At the PBEsol+D3 level, InAlGa6Se4S4 (Cm) (remark: doubtful: it includes the strain energy of another functional's geometry) shows a ΔE_mix vs. P3m1 Ga3AlSe2S2 and P3m1 Ga3InSe2S2 of -5.338 meV/atom.